DFT results

Task: estimate the r2SCAN+rVV10 result for the band of the antisymmetric deformation of CH3 bonded to O (4 modes per cell) at the reacting site after the step O-H* + O-Hf(OMe)3* → (O)2Hf(OMe)2* + MeOH (earlier: Hf(OMe)4 monomer binds at O-H and loses OMe as MeOH) on amorphous SiO2 with 4.1 OH/nm² (cell area 1.5 nm²) (remark: not checked against measurements; one small patch, and a learned potential made the glass; the product may have lower forms).
Answer: IR intensity per cell from the dynamic dipole normal to the surface 9.9 km/mol